First-principles data

HSE06 gives BiLuO3 in No. 161 an electronic permittivity of 4.71, a refractive index of 2.17, a birefringence of 0.029, a reflectance below the gap of 0.136 and an electronic polarisability of 10.1 Å³ per formula unit. HSE06 predicts that Cu2Mg(PO4)2 in P1 has an electronic permittivity of 3.04, a refractive index of 1.74, a birefringence of 0.109, a reflectance below the gap of 0.074 and an electronic polarisability of 13.8 Å³ per formula unit. HSE06 predicts that K2TiF6 in P63mc has an electronic permittivity of 2.12, a refractive index of 1.46, a birefringence of 0.014, a reflectance below the gap of 0.035 and an electronic polarisability of 8.70 Å³ per formula unit. In the lab, K2TiF6 (P-3m1) shows a refractive index of 1.475 (at 589 nm). HSE06 predicts that Al3Bi5Cl12 in No. 167 has an electronic permittivity of 3.97, a refractive index of 1.99, a birefringence of 0.112, a reflectance below the gap of 0.110 and an electronic polarisability of 70.6 Å³ per formula unit. r2SCAN+U and HSE06 predicts that Ti2OF5 in P3221 (remark: has imaginary modes) has an electronic permittivity of 4.14, a refractive index of 2.03, a birefringence of 0.408, a reflectance below the gap of 0.116, an electronic polarisability of 13.7 Å³ per formula unit and a highest polar longitudinal frequency of 681 cm-1. r²SCAN gives N4SrTa2 in No. 63 (remark: has imaginary modes) an electronic permittivity of 10.3, a refractive index of 3.21, a birefringence of 0.620, a reflectance below the gap of 0.275, an electronic polarisability of 15.8 Å³ per formula unit and a highest polar longitudinal frequency of 879 cm-1. HSE06 gives gamma-Fe2O6W an electronic permittivity of 6.13, a refractive index of 2.48, a birefringence of 0.112, a reflectance below the gap of 0.180 and an electronic polarisability of 14.4 Å³ per formula unit. r2SCAN+U and PBEsol+U predicts that CaCoN in P42/mmc has an electronic permittivity of 11.4, an ionic permittivity of 5.56, a refractive index of 3.38, a birefringence of 0.236, a reflectance below the gap of 0.295 and an electronic polarisability of 8.55 Å³ per formula unit. r²SCAN gives pyrochlore Ge2Lu2O7 in No. 227 an electronic permittivity of 4.10, an ionic permittivity of 14.2, a refractive index of 2.02, a birefringence of 0.000, a reflectance below the gap of 0.115 and an electronic polarisability of 14.3 Å³ per formula unit. r2SCAN+U and HSE06 gives Ba2MnO6Te in No. 225 an electronic permittivity of 4.06, an ionic permittivity of 12.7, a refractive index of 2.01, a birefringence of 0.000, a reflectance below the gap of 0.113 and an electronic polarisability of 16.8 Å³ per formula unit. r²SCAN predicts that Zn4TeSe2S in I-42m has an electronic permittivity of 6.58, an ionic permittivity of 3.14, a refractive index of 2.57, a birefringence of 0.012, a reflectance below the gap of 0.193 and an electronic polarisability of 28.9 Å³ per formula unit. HSE06 predicts that Ba3SeS2 in P-3m1 has an electronic permittivity of 4.42, a refractive index of 2.10, a birefringence of 0.002, a reflectance below the gap of 0.126 and an electronic polarisability of 25.8 Å³ per formula unit. r²SCAN gives CaO3Se in No. 14 an electronic permittivity of 3.28, an ionic permittivity of 5.47, a refractive index of 1.81, a birefringence of 0.130, a reflectance below the gap of 0.083 and an electronic polarisability of 7.30 Å³ per formula unit. HSE06 predicts that Ca2O3Sr in No. 164 has an electronic permittivity of 3.37, a refractive index of 1.83, a birefringence of 0.001, a reflectance below the gap of 0.087 and an electronic polarisability of 9.39 Å³ per formula unit. HSE06 gives Mg2ZnMoN4 in I-42m an electronic permittivity of 5.33, a refractive index of 2.31, a birefringence of 0.194, a reflectance below the gap of 0.156 and an electronic polarisability of 14.2 Å³ per formula unit. r2SCAN and r2SCAN+rVV10 gives HIO4Zn in No. 9 an electronic permittivity of 3.34, an ionic permittivity of 5.04, a refractive index of 1.83, a birefringence of 0.091, a reflectance below the gap of 0.086 and an electronic polarisability of 10.1 Å³ per formula unit.